Calculated properties

At the RPBE//rev-vdW-DF2 level, CHCCHC* dissociation to CCHCC* + H* over Si-terminated HfSi(210) (lattice constants b < c < a) (remark: not checked against measurements) shows a reaction energy for separately adsorbed reactants and products of 0.75 eV.
According to DFT-HSE06, the N<sub>O</sub>-Li<sub>i</sub> associate in wurtzite ZnO in P6<sub>3</sub>mc, no. 186 (charge +1, spin 1/2, about Cs symmetry, nucleus: O with 4 Zn at 1.94 to 2.01 Å, 3.24 Å from the atom with the most spin, mean of 2 alike) has a p-projected spin magnetization within the atom's PAW sphere of 0.029 electrons.
At the DD-r²SCAN level, a Mo<sub>i</sub> center in alpha-Al<sub>2</sub>O<sub>3</sub> in R-3c, no. 167 (total magnetic moment 1 μB for q = +1 and 0 μB for q = 0) shows a generalised configuration coordinate offset ΔQ between the +1 and 0 charge states of 1.00 amu^½ Å and a peak atomic displacement for the +1/0 charge-state pair of 0.07 Å.
According to LAK on r²SCAN geometries, an O atom (bonded to 3 In and 1 Ga; 3.26 Å from the defect) at an O vacancy holding two H (charge +2; as one H on metal and a hydroxyl; the missing O was bonded to 2 In and 1 Ga; nearest metals Ga at 1.9 Å, In at 2.3 Å, In at 2.4 Å, In at 3.4 Å and Ga at 3.5 Å) in amorphous In-Ga oxide (In:Ga = 1:2) (remark: such values missed their lab check; a learned potential made the glass; includes a lasting rearrangement of the glass) has a ¹⁷O quadrupolar coupling constant C_Q of 2.59 MHz.